DFT results

With transition-state theory on optB88-vdW//r²SCAN+rVV10 (no better than guessing on published processes), we obtain for the initial uptake of tricarbonyl(trimethylenemethane)ruthenium after the inhibitor aniline (100 Pa; a layer with a one-molecule gap in each cell wherever it stays) on bare Ru(0001) vs. a-Ta2O5 (4.7 OH/nm²) (under 10 Pa of precursor) (remark: r2SCAN+rVV10 missed its lab check on sticking probabilities; first steps on ideal surfaces, not a film's selectivity; one patch of a glass that a learned potential made; the limits are for a further step that takes 1 s or no time; the slab has a lower form; this approach missed its lab check on selectivity; uptake on Ru(0001) may be too high; uptake on Ta2O5 may be too low) a lower bound on the orders of magnitude by which uptake is faster on Ru(0001) than on Ta2O5 at 150 °C of 5.2, a lower bound on the orders of magnitude by which uptake is faster on Ru(0001) than on Ta2O5 at 250 °C of 9.5, a lower bound on the orders of magnitude by which uptake is faster on Ru(0001) than on Ta2O5 at 350 °C of 8.8, an upper estimate of log10 of the uptake rate on Ru(0001) relative to Ta2O5 at 150 °C of 7.1, an upper estimate of log10 of the uptake rate on Ru(0001) relative to Ta2O5 at 250 °C of 12.2 and an upper estimate of log10 of the uptake rate on Ru(0001) relative to Ta2O5 at 350 °C of 13.2.